LAK on r2SCAN geometries predicts that an O atom (bonded to 2 In and 1 Ga; 1.76 Å from the defect) at an O vacancy holding two H (charge +2; as one H on metal and a hydroxyl; the missing O was bonded to 3 In and 1 Ga; nearest metals In at 2.0 Å, In at 2.2 Å, Ga at 2.4 Å, In at 2.8 Å and In at 3.8 Å) in a-InGaO (In:Ga = 1:1) (remark: such values missed their lab check; a learned potential made the glass) has a quadrupole coupling C_Q of ¹⁷O of 4.48 MHz.

HSE06 on r2SCAN geometries predicts that an O atom (bonded to 3 In and 1 Ga; 3.26 Å from the defect) at an O vacancy (charge +2; the missing O was bonded to 4 In; nearest metals In at 2.0 Å, In at 2.2 Å, In at 2.3 Å, In at 2.3 Å and Ga at 3.4 Å) in a-In–Ga–Zn–O with cation ratio In:Ga:Zn = 10:1:1 (remark: such values missed their lab check; a learned potential made the glass) has a quadrupole coupling C_Q of ¹⁷O of -2.28 MHz.

r2SCAN gives an O atom (bonded to 2 In and 2 Zn; 2.76 Å from the defect) at an O vacancy holding two H (charge +2; as one H on metal and a hydroxyl; the missing O was bonded to 1 In and 3 Zn; nearest metals In at 1.9 Å, Zn at 2.2 Å, Zn at 2.2 Å, Zn at 2.3 Å and In at 3.3 Å) in a-InZnO (In:Zn = 1:3) (remark: such values missed their lab check; a learned potential made the glass) a quadrupole coupling C_Q of ¹⁷O of -2.38 MHz and a field-gradient asymmetry η of 0.69.

HSE06 on r2SCAN geometries predicts that an O atom (bonded to 2 In and 2 Zn at 1.97 to 2.26 Å) in a-In–Ga–Zn–O with cation ratio In:Ga:Zn = 2:1:3 (pristine, quenched model 5) (remark: such values missed their lab check; a learned potential made the glass) has a quadrupole coupling C_Q of ¹⁷O of 2.30 MHz.

LAK on r2SCAN geometries gives an O atom (bonded to 2 In and 2 Zn; 3.25 Å from the defect) at an O vacancy (charge +2; the missing O was bonded to 2 In and 2 Zn; nearest metals Zn at 2.2 Å, In at 2.2 Å, Zn at 2.6 Å, In at 2.6 Å and Ga at 3.3 Å) in a-In–Ga–Zn–O with cation ratio In:Ga:Zn = 5:1:6 (remark: such values missed their lab check; a learned potential made the glass) a quadrupole coupling C_Q of ¹⁷O of 1.86 MHz.

LAK on r2SCAN geometries gives an O atom (bonded to 2 In and 1 Ga; to 2 In, 1 Ga and 1 Zn without the defect; 1.80 Å from the defect) at an O vacancy (charge +2; the missing O was bonded to 2 In and 1 Ga; nearest metals Ga at 1.8 Å, In at 2.0 Å, In at 2.5 Å, In at 3.4 Å and Zn at 3.5 Å) in a-In–Ga–Zn–O with cation ratio In:Ga:Zn = 3:1:1 (remark: such values missed their lab check; a learned potential made the glass; includes a lasting rearrangement of the glass) a quadrupole coupling C_Q of ¹⁷O of 5.35 MHz.

r2SCAN predicts that an O atom (bonded to 2 In and 2 Zn at 1.97 to 2.25 Å) in a-InZnO (In:Zn = 1:2) (pristine, quenched model 5) (remark: such values missed their lab check; a learned potential made the glass) has a quadrupole coupling C_Q of ¹⁷O of 1.73 MHz and a field-gradient asymmetry η of 0.80.

HSE06 on r2SCAN geometries predicts that an O atom (bonded to 1 Ga and 2 Zn; 3.97 Å from the defect) at interstitial H (charge -1; as a hydroxyl; nearest metals Zn at 2.4 Å, Zn at 2.5 Å, Zn at 2.5 Å, Ga at 2.5 Å and Zn at 2.9 Å) in a-In–Ga–Zn–O with cation ratio In:Ga:Zn = 1:1:2 (remark: such values missed their lab check; a learned potential made the glass; it may ionize in a larger cell; metals trap two of the electrons, and in HSE06 such forms are almost never as stable as charge +1; the sign means little, as η is near 1) has a quadrupole coupling C_Q of ¹⁷O of 3.46 MHz.

HSE06 on r2SCAN geometries predicts that an O atom (bonded to 2 Ga and 1 Zn; 3.09 Å from the defect) at an O vacancy (charge 0; the missing O was bonded to 3 Ga; nearest metals Ga at 1.5 Å, Ga at 1.9 Å, Ga at 2.1 Å, Zn at 3.2 Å and Zn at 3.6 Å) in a-GaZnO (Ga:Zn = 1:1) (remark: such values missed their lab check; a learned potential made the glass; includes a lasting rearrangement of the glass) has a quadrupole coupling C_Q of ¹⁷O of 5.88 MHz.

LAK on r2SCAN geometries predicts that an O atom (bonded to 3 Ga; 1.44 Å from the defect) at an O vacancy (charge 0; the missing O was bonded to 4 Ga; nearest metals Ga at 2.0 Å, Ga at 2.1 Å, Ga at 2.3 Å, Ga at 2.3 Å and Ga at 3.1 Å) in amorphous-phase Ga2O3 (remark: such values missed their lab check; a learned potential made the glass) has a quadrupole coupling C_Q of ¹⁷O of 4.93 MHz.

r2SCAN gives an O atom (bonded to 3 In; 3.23 Å from the defect) at interstitial H (charge -1; as H on metal; nearest metals Ga at 1.7 Å, Ga at 1.9 Å, Ga at 2.8 Å, Ga at 2.9 Å and In at 3.3 Å) in amorphous In-Ga-Zn oxide (In:Ga:Zn = 3:2:1) (remark: such values missed their lab check; a learned potential made the glass; usually not the lowest form at this charge) a quadrupole coupling C_Q of ¹⁷O of 4.63 MHz and a field-gradient asymmetry η of 0.03.

HSE06 on r2SCAN geometries gives an O atom (bonded to 4 In at 2.08 to 2.19 Å) in a-InZnO (In:Zn = 2:1) (pristine, quenched model 8) (remark: such values missed their lab check; a learned potential made the glass) a quadrupole coupling C_Q of ¹⁷O of -2.42 MHz.

LAK on r2SCAN geometries gives an O atom (bonded to 4 Zn; 2.86 Å from the defect) at interstitial H (charge -1; as H on metal; nearest metals Zn at 1.6 Å, In at 2.0 Å, Zn at 2.4 Å, Zn at 2.7 Å and Zn at 3.1 Å) in amorphous In-Zn oxide (In:Zn = 1:1) (remark: such values missed their lab check; a learned potential made the glass; usually not the lowest form at this charge; includes a lasting rearrangement of the glass) a quadrupole coupling C_Q of ¹⁷O of 2.31 MHz.

HSE06 on r2SCAN geometries gives an O atom (bonded to 4 Zn at 1.94 to 2.02 Å) in a-GaZnO (Ga:Zn = 1:2) (pristine, quenched model 4) (remark: such values missed their lab check; a learned potential made the glass) a quadrupole coupling C_Q of ¹⁷O of -2.52 MHz.

HSE06 on r2SCAN geometries predicts that an O atom (bonded to 2 In and 2 Zn at 1.96 to 2.24 Å) in a-InZnO (In:Zn = 1:5) (pristine, quenched model 3) (remark: such values missed their lab check; a learned potential made the glass) has a quadrupole coupling C_Q of ¹⁷O of 2.62 MHz.

HSE06 on r2SCAN geometries predicts that an O atom (neighbours Ga at 1.87 Å (which has 5 O), Ga at 1.95 Å (6 O), Ga at 1.98 Å (5 O), Ga at 2.34 Å (4 O); 3.74 Å from the defect) at an O vacancy (charge 0; the missing O was bonded to 3 Ga; nearest metals Ga at 1.5 Å, Ga at 1.6 Å, Ga at 2.2 Å, Ga at 3.1 Å and Zn at 3.5 Å) in a-GaZnO (Ga:Zn = 5:1) (remark: such values missed their lab check; a learned potential made the glass) has a quadrupole coupling C_Q of ¹⁷O of -1.51 MHz and a field-gradient asymmetry η of 0.63.

r2SCAN predicts that an O atom (bonded to 4 In; 2.77 Å from the defect) at an O vacancy (charge 0; the missing O was bonded to 4 In; nearest metals In at 1.8 Å, In at 2.0 Å, In at 2.4 Å, In at 2.6 Å and In at 3.3 Å) in a-InGaO (In:Ga = 3:1) (remark: such values missed their lab check; a learned potential made the glass; it may ionize in a larger cell) has a quadrupole coupling C_Q of ¹⁷O of 3.17 MHz and a field-gradient asymmetry η of 0.78.

LAK on r2SCAN geometries gives an O atom (bonded to 4 In; 3.81 Å from the defect) at an O vacancy (charge +2; the missing O was bonded to 2 In and 1 Zn; nearest metals Zn at 2.3 Å, In at 2.5 Å, In at 2.9 Å, Zn at 3.2 Å and In at 3.2 Å) in a-InZnO (In:Zn = 5:1) (remark: such values missed their lab check; a learned potential made the glass) a quadrupole coupling C_Q of ¹⁷O of 3.94 MHz.

LAK on r2SCAN geometries gives an O atom (bonded to 2 In and 1 Ga; 2.64 Å from the defect) at an O vacancy (charge +2; the missing O was bonded to 2 In and 2 Ga; nearest metals Ga at 2.3 Å, Ga at 2.3 Å, In at 2.4 Å, In at 2.4 Å and In at 3.6 Å) in a-InGaO (In:Ga = 2:1) (remark: such values missed their lab check; a learned potential made the glass) a quadrupole coupling C_Q of ¹⁷O of 5.62 MHz.

HSE06 on r2SCAN geometries predicts that an O atom (bonded to 2 In and 1 Ga; 2.55 Å from the defect) at an O vacancy (charge 0; the missing O was bonded to 3 In and 1 Ga; nearest metals In at 1.7 Å, In at 2.3 Å, Ga at 2.5 Å, Ga at 2.8 Å and In at 2.8 Å) in a-In–Ga–Zn–O with cation ratio In:Ga:Zn = 2:3:1 (remark: such values missed their lab check; a learned potential made the glass) has a quadrupole coupling C_Q of ¹⁷O of 4.83 MHz.

r2SCAN predicts that an O atom (bonded to 4 Zn; 2.97 Å from the defect) at an O vacancy holding one H (charge -1; as H on metal; the missing O was bonded to 4 Zn; nearest metals Zn at 1.6 Å, Zn at 1.7 Å, Zn at 1.7 Å, Zn at 2.2 Å and Zn at 3.5 Å) in a-GaZnO (Ga:Zn = 1:5) (remark: such values missed their lab check; a learned potential made the glass; metals trap two of the electrons, and in HSE06 such forms are almost never as stable as charge +1) has a quadrupole coupling C_Q of ¹⁷O of -1.89 MHz and a field-gradient asymmetry η of 0.69.

HSE06 on r2SCAN geometries predicts that an O atom (bonded to 3 Ga; 3.06 Å from the defect) at interstitial H (charge +1; as a hydroxyl; nearest metals Ga at 2.5 Å, Ga at 2.5 Å, Zn at 2.9 Å, In at 3.0 Å and In at 4.0 Å) in a-In–Ga–Zn–O with cation ratio In:Ga:Zn = 1:2:1 (remark: such values missed their lab check; a learned potential made the glass; includes a lasting rearrangement of the glass) has a quadrupole coupling C_Q of ¹⁷O of 4.35 MHz.

HSE06 on r2SCAN geometries gives an O atom (bonded to 1 In and 2 Ga at 1.88 to 2.17 Å) in amorphous In-Ga oxide (In:Ga = 1:5) (defect-free, quenched sample 8) (remark: such values missed their lab check; a learned potential made the glass; the sign means little, as η is near 1) a quadrupole coupling C_Q of ¹⁷O of -3.19 MHz.

LAK on r2SCAN geometries predicts that an O atom (bonded to 3 Ga and 1 Zn; 2.96 Å from the defect) at interstitial H (charge -1; as H on metal; nearest metals Ga at 1.7 Å, Zn at 1.8 Å, Ga at 2.8 Å, Ga at 3.0 Å and Ga at 3.1 Å) in a-In–Ga–Zn–O with cation ratio In:Ga:Zn = 1:4:1 (remark: such values missed their lab check; a learned potential made the glass; usually not the lowest form at this charge) has a quadrupole coupling C_Q of ¹⁷O of 3.56 MHz.

HSE06 on r2SCAN geometries gives an O atom (bonded to 1 In, 1 Ga and 2 Zn; 2.62 Å from the defect) at an O vacancy holding two H (charge 0; as two H on metals; the missing O was bonded to 2 In, 1 Ga and 1 Zn; nearest metals In at 2.0 Å, Ga at 2.3 Å, Zn at 2.6 Å, In at 2.6 Å and Zn at 3.5 Å) in a-InGaZnO4 at a low density of 4.75 g/cm³ (remark: such values missed their lab check; a learned potential made the glass; includes a lasting rearrangement of the glass) a quadrupole coupling C_Q of ¹⁷O of -2.65 MHz.

r2SCAN gives an O atom (bonded to 3 In and 1 Zn; 3.78 Å from the defect) at an O vacancy with one H 2.2 Å away (charge -1; as H on metal; the missing O was bonded to 1 In and 3 Zn; the metals nearest to the vacant site are Zn at 1.5 Å, In at 1.9 Å, Zn at 2.4 Å, Zn at 2.5 Å and Zn at 3.7 Å) in a-In–Ga–Zn–O with cation ratio In:Ga:Zn = 2:1:2 (remark: such values missed their lab check; a learned potential made the glass; metals trap two of the electrons, and in HSE06 such forms are almost never as stable as charge +1) a quadrupole coupling C_Q of ¹⁷O of -2.99 MHz and a field-gradient asymmetry η of 0.34.

LAK on r2SCAN geometries gives an O atom (bonded to 2 In and 1 Ga; 3.37 Å from the defect) at an O vacancy holding one H (charge -1; as H on metal; the missing O was bonded to 2 In and 2 Ga; nearest metals In at 1.8 Å, Ga at 2.0 Å, In at 2.1 Å, Ga at 2.5 Å and Ga at 3.7 Å) in a-InGaO (In:Ga = 1:2) (remark: such values missed their lab check; a learned potential made the glass; metals trap two of the electrons, and in HSE06 such forms are almost never as stable as charge +1) a quadrupole coupling C_Q of ¹⁷O of 4.07 MHz.

HSE06 on r2SCAN geometries gives an O atom (bonded to 2 Ga and 1 Zn at 1.81 to 2.01 Å) in a-GaZnO (Ga:Zn = 2:1) (pristine, quenched model 4) (remark: such values missed their lab check; a learned potential made the glass) a quadrupole coupling C_Q of ¹⁷O of 5.42 MHz.

LAK on r2SCAN geometries gives an O atom (bonded to 2 In and 1 Ga; to 3 In and 1 Ga without the defect; 3.32 Å from the defect) at interstitial H (charge -1; as a hydroxyl; nearest metals Ga at 2.5 Å, Ga at 2.5 Å, In at 2.6 Å, In at 2.7 Å and In at 2.8 Å) in amorphous In-Ga-Zn oxide (In:Ga:Zn = 4:1:1) (remark: such values missed their lab check; a learned potential made the glass; the structure isn't a minimum in HSE06; metals trap two of the electrons, and in HSE06 such forms are almost never as stable as charge +1) a quadrupole coupling C_Q of ¹⁷O of 3.66 MHz.